Within r²SCAN+rVV10, Cd₂Ga₃P₃Se₂ [C2] is found to have a formation energy of -0.52 eV/atom.
Within r²SCAN+rVV10, ilmenite-type TiSnO₃ [R3̄] is found to have a formation energy of -2.59 eV/atom.
CuGa₃Rh₂S₈ [C2/m] (nonmagnetic calculation) was studied in r²SCAN+rVV10, where its formation energy equals -0.73 eV/atom.
Within r²SCAN, AlHfVO₆ [P2₁/c] is found to have a formation energy of -3.10 eV/atom.
high-pressure monoclinic niobium trisulfide was studied in r²SCAN+rVV10, where its formation energy equals -0.97 eV/atom.
Ir₂ReO₆ [P4₂/mnm] was studied in PBEsol, where its formation energy equals -1.08 eV/atom.
BaMo2O6 [P4/m] was studied in r²SCAN, where its formation energy equals -2.48 eV/atom.
Within HSE06, vanadium monoxide [Pbcm] is found to have a formation energy of -2.47 eV/atom. In the lab, VO (face-centred cubic, Fm-3m) shows a formation enthalpy of -431.8 kJ/mol (298 K).
Ti₂V₂O₇ [C2/m] was studied in r²SCAN+U, where its formation energy equals -2.86 eV/atom.
Within r²SCAN+U, MgCo₂O₃ [Immm] is found to have a formation energy of -1.84 eV/atom.
Within r²SCAN+rVV10, V₃Tc₂MnRu₂ [Fmmm] is found to have a formation energy of -0.34 eV/atom.
Within r²SCAN, Sr₃RuSb₃ [C2/m] is found to have a formation energy of -0.91 eV/atom.